[r²SCAN ΔSCF on r²SCAN+rVV10 geometries] pristine Co(0001), surface Co atom (bonded to 9 Co, and to Hf of the adsorbate; 0.2 Å below the adsorbate-free surface's top heavy atom) beside intact adsorbed HfI4, coverage 1.19 × 10¹⁴ cm⁻² (remark: its lab check passed, but had no case like this; about the mean of a spin-split line): Co 2p3/2 BE shift from the substrate signal = 0.11 eV, Co 2p3/2 CLS in the initial-state approximation, relative to the substrate peak = -0.02 eV, final-state contribution to the Co 2p3/2 core-level shift relative to the substrate peak = 0.13 eV